DFT results

| formula | theory | remark | E_seg relative to the most stable bulk Cu site (negative = bound) [eV] |
|---|---|---|---|
| diffusion of Pt along the Σ9 (221)[11̄0] symmetric tilt grain boundary of fcc Cu | GGA-PBEsol | the same calculation in r2SCAN missed its lab check | -0.10 |